Compound	Space group	System	Method	Remark	Result
YCo₂Zn	R3m	-	PBEsol+DMFT	-	computed bandgap 0.00 eV
Pb₂SnS₂Se	Pm	As_S center (site 4 of 4), 1-in-8 replacement	vdW-DF3-opt2	-	ΔE_sub 1.52 eV
WMoAl₂	P4mm	-	GGA-PBEsol	-	formation enthalpy -0.16 eV/atom
TiGeO₄	I4₁md	neutral V_Ti center, relative to the pure elements, supercell of 48 atoms	r²SCAN-L	doubtful: it includes the strain energy of another functional's geometry	defect formation enthalpy ΔHf 15.27 eV
Ti₂TaNi₂Al₅(100) surface	P4/mbm	slab thickness = 12.9 Å	GGA-PBEsol	-	DOS within ~0.2 eV of EF 0.572 states/eV per atom
Rh₃Ni(111) surface	Pm3̄m	slab thickness = 4.3 Å	HSE	doubtful	DOS within ~0.2 eV of EF 0.522 states/eV per atom
γ-Ti3O5	C2/c	F substituting for O (site 1 of 3), 1 in 20	r²SCAN	-	unit-cell parameter a 10.07 Å; unit-cell edge length b 5.086 Å; lattice parameter c 7.213 Å; average distance from the dopant site to its 4 nearest neighbors 2.248 Å; per-atom volume change ΔV/V0 1.059 %
LaRu₂Ge₂(100) surface	I4/mmm	slab thickness = 8.5 Å	HSE12s	-	work function φ 4.12 eV
Mg₂Ga₉Al	P4/mmm	-	r²SCAN	doubtful: the k-mesh, or the interpolation on it, may be too coarse	unit-cell parameter a 4.140 Å; lattice parameter c 12.28 Å
Ba₂AuTe₂F₂	P4̄m2	neutral V_F center (site 2 of 2), supercell size: 28 atoms	r²SCAN+SOC	-	DOS within ~0.4 eV of EF 0.387 states/eV per atom
HgPF₆Br	P1	isolated sheet, 1 monolayer	HSE12+SOC	doubtful	ionization potential 11.27 eV
HfZr₄BN₄	Cm	-	r²SCAN	-	Hf–neighbour distance averaged over the 6 closest atoms 2.293 Å; Zr–neighbour distance averaged over the 6 closest atoms 2.323 Å
CsRb4Br5	Immm	(010) surface, 10.4 Å film	HSE	-	γ_surf 0.09 J/m^2
Nb3WMo6	P21/m	-	GGA-PBEsol	-	K0 255 GPa
Rh₅Co	P3̄m1	-	GGA-PBEsol	-	net magnetic moment μ 0.31 μ_B/atom
Ca2SnO4	Pbam	Pb substituting for Ca, 1 in 8	HSE	-	ΔE_sub 4.94 eV
Ba₃LaTi₄O₁₂	P4/mmm	Sr_Ba center (site 2 of 3), 1-in-6 replacement	HSE12	-	DOS within ~0.4 eV of EF 0.165 states/eV per atom
IrRh₅Pt₄	P4/mmm	-	GGA-PBEsol	-	K0 303 GPa
hexagonal LaBr3	P63/m	Se substituting for Br, 1 in 18	DD-r²SCANH	-	computed energy gap between occupied and unoccupied states 2.698 eV; total spin magnetic moment of the cell 1 Bohr magnetons; largest local spin magnetic moment μ_spin 0.519 Bohr magnetons
Y3Ni2CuAl3	-	(10-10) film, about 12 Å thick (on the ordered crystal's own axes)	LDA	-	DOS within ~0.2 eV of EF 0.799 states/eV per atom
Zr₄Co₇Ge₆	Im3̄m	neutral V_Co center (6-fold site), relative to the pure elements, supercell of 34 atoms	r²SCAN	-	defect formation enthalpy ΔHf 1.88 eV
BaMgSi	Pnma	neutral Mg_Ba center, supercell size: 24 atoms	GGA-PBEsol	-	computed energy gap between occupied and unoccupied states 0.000 eV
HfCu₂(101̄1) surface	P6/mmm	slab thickness = 15.6 Å	HSEsol	doubtful: it includes the strain energy of another functional's geometry	γ_surf 1.88 J/m^2
HfTiSi(101) surface	P4/nmm	slab thickness = 9.9 Å	HSEsol+SOC	-	computed bandgap 0.00 eV